First-principles data

compound, case, method, remark, result
a free-standing (101) film of 8 cation layers cut from polar orthorhombic (Pca21) HfO2, "polar axis c, with 2 × (OH⁻ added on the positive face and H⁺ added on the negative face) per 36 Å² cell", r2SCAN+rVV10, not checked against measurements, ⟨M–O⟩ bond length of 2-coordinated O at the negative polar (P⁻) termination 2.09 Å; average Bader charge of 2-fold cation-coordinated oxygen at the negatively polarized surface -1.34 e; ⟨M–O⟩ bond length of 3-coordinated O at the negative polar (P⁻) termination 2.12 Å; average Bader charge of 3-fold cation-coordinated oxygen at the negatively polarized surface -1.31 e; mean distance from OH to its 2 neighboring cations at the surface with negative polarization charge 2.21 Å; mean q_Bader of OH bound to 2 cations (P− surface) -0.71 e
"substrate-free Hf0.5Zr0.5O2 film 6 cation layers thick, cut parallel to the (010) plane of the antipolar Pbca crystal", "indexing cell: 10.0 × 5.2 × 5.1 Å, cation order: alternating Hf/Zr planes, biaxial strain: +3%, adsorbates: none", r2SCAN+rVV10, not checked against measurements; it may have no barrier to the lower form; only metastable, average M–O_2c bond length at the higher-vacuum-level surface 1.96 Å; average Bader charge of 2-fold cation-coordinated oxygen at the higher-vacuum-level surface -1.21 e; average M–O_3c bond length at the higher-vacuum-level surface 2.16 Å; average Bader charge of 3-fold cation-coordinated oxygen at the higher-vacuum-level surface -1.35 e